Calculated properties

formula & system & method & remark & C-H distance in the transition state (breaking bond) [Å] & magnitude of the transition state's imaginary frequency (rigid slab) [cm-1] & net Bader charge on the adsorbate in the transition state [e] & zero-point correction to the forward barrier [eV] \\
\hline
*Ir(CH2CHCH2)3 → *Ir(CH2CHCH2)2(CH2CCH2) + *H on Ir(111) predosed with oxygen to 7.4 atoms nm⁻² & cell cross-section 1.61 nm^2 & rev-vdW-DF2 & the barrier may be far too high, as the path may not begin at the reactant's lowest pose & 1.70 & 409 & 0.33 & -0.20 \\